Calculations on MnV<sub>2</sub>O<sub>7</sub> in R-3 with r2SCAN+U yield a modulus of rigidity (G) of 32 GPa and a Young's modulus (Y) of 75 GPa.